Simulation summary

La₃Ga₄ (R-3, no. 148) / r²SCAN / crystal density: 6.42 g/cc / decomposition energy ΔEd (compound minus competing phases): 145 meV atom⁻¹ / cohesion energy: 3.91 eV/atom / DOS(EF): 0.70 per eV per atom